{"formula": "Zr₂Zn₃Al", "sg": "Pmm2, no. 25", "xc": "GGA-PBEsol", "volume [Å³ per atom]": 16.9}